Computed values

With DFT (PBE), we obtain for a neutral Se vacancy (site 4 of 5) in Cd3Zn3SSe5 in P3m1 (36-atom cell) a theoretical widest gap near the Fermi level of 0.781 eV and a theoretical gap between filled and empty levels of 0.781 eV.
With PBE+U, we obtain for Ti substituting for Ta in K2TaNbO6 in Fm-3m (1 in 4) a theoretical widest gap near the Fermi level of 1.647 eV and a theoretical gap between filled and empty levels of 0.000 eV. Experimentally, undoped KTa0.5Nb0.5O3 (alloy) has a band gap of 3.6 eV.
With HSE06@PBE, we obtain for N_O (site 3 of 3) in orthorhombic Ta₂O₅ in Pmmn, orthorhombic (doped with 5% nitrogen) (remark: doubtful) a theoretical widest gap near the Fermi level of 2.439 eV, a net spin moment of the cell of 1 μB and a largest spin moment on one atom of 0.245 μB. Experiment gives undoped Ta2O5 (phase not stated) a band gap of 4.0 eV (approximate).
With HSE06 hybrid DFT, we obtain for neutral V_Ga in orthorhombic MgGaAlO₄ in Imma, orthorhombic (28 atoms/cell) a theoretical widest gap near the Fermi level of 3.433 eV, a theoretical gap between filled and empty levels of 0.000 eV, a net spin moment of the cell of 3 μB and a largest spin moment on one atom of 0.428 μB.
With r2SCAN meta-GGA, we obtain for a 2D sheet of WS₂ a theoretical widest gap near the Fermi level of 1.909 eV and a theoretical gap between filled and empty levels of 1.909 eV.
With optB88-vdW, we obtain for rhombohedral ordered SnSe₀.₅S₁.₅ in R-3m, rhombohedral a theoretical widest gap near the Fermi level of 0.695 eV and a theoretical gap between filled and empty levels of 0.695 eV.
Calculations on Pb_Al in α-NaAlO₂ (1 in every 7, with +1.2% equibiaxial strain parallel to (0001) in the ordered crystal's frame) with DFT (PBE) yield a theoretical widest gap near the Fermi level of 2.260 eV and a theoretical gap between filled and empty levels of 0.000 eV.
Calculations on Sr substituting for K in KB3H3 in Fm-3m (1 in 8) with MS2 yield a theoretical widest gap near the Fermi level of 4.614 eV and a theoretical gap between filled and empty levels of 0.000 eV.